rhombohedral Cs4SrCl6 (R-3c) by HSE06 => calculated smallest valence-to-conduction band separation at the same k-point 6.39 eV, calculated electronic band gap Eg with SOC included 6.34 eV
trigonal CsSrAcBr6 (P-31c) by r2SCAN+rVV10 => calculated smallest valence-to-conduction band separation at the same k-point 5.25 eV, calculated electronic band gap Eg with SOC included 5.13 eV
PdTe2O5 (C2/c) by HSE06 => calculated smallest valence-to-conduction band separation at the same k-point 2.59 eV, calculated electronic band gap Eg with SOC included 2.57 eV, calculated direct gap Eg,dir with spin-orbit coupling included 2.57 eV
Mg2Ni2Ta2O9 (P-3c1) by HSE06 => calculated smallest valence-to-conduction band separation at the same k-point 5.09 eV, calculated electronic band gap Eg with SOC included 5.03 eV
trigonal Tl3Zn2MnF9 (P-3m1) by HSE06 => calculated smallest valence-to-conduction band separation at the same k-point 4.71 eV, calculated electronic band gap Eg with SOC included 4.43 eV
cubic CaGd2O4 (Fd-3m) by HSE06 => calculated smallest valence-to-conduction band separation at the same k-point 5.49 eV
monoclinic K3AmO4 (P2/c) by HSE06 => calculated smallest valence-to-conduction band separation at the same k-point 2.29 eV
rhombohedral RbCmO2 (R-3m) by HSE06 => calculated smallest valence-to-conduction band separation at the same k-point 3.79 eV, calculated electronic band gap Eg with SOC included 3.32 eV